Q: What does LDA give for gallium(II) sulfide in R-3m, #166 (uniaxial strain ∥ [1-100]: -1%)?
A: The strain energy per atom is 0.684 meV per atom and the tension-positive uniaxial stress is -1.054 GPa.

Q: What does PET-OMAD-S (machine-learned potential) give for TaNbMo4P6 in Cm, #8 (ε_biax = -1.5% in the (100) plane)?
A: The strain energy per atom is 7.788 meV per atom and the mean in-plane stress σ_∥ (positive = tensile) is -5.614 GPa.

Q: What does PBE give for Ge3Si7 in R3m (+1.5% biaxial strain in the (0001) plane)?
A: The strain energy per atom is 5.536 meV per atom and the mean in-plane stress σ_∥ (positive = tensile) is 2.769 GPa.

Task: estimate the PET-OMat-S (machine-learned potential) result for Sn4CuAu3 in P-3m1 (+1% biaxial strain in the (0001) plane).
Answer: strain energy per atom 1.652 meV per atom and mean in-plane stress σ_∥ (positive = tensile) 1.126 GPa